Computed values

HgIrO3 (space group Cmcm) by r²SCAN (remark: doubtful: it includes the strain energy of another functional's geometry) => ΔHf -0.5 eV/atom
B2 AlPd (space group Pm-3m), (110) surface, 8.6 Å film by GGA-PBE => calculated VBM–CBM gap 0.0 eV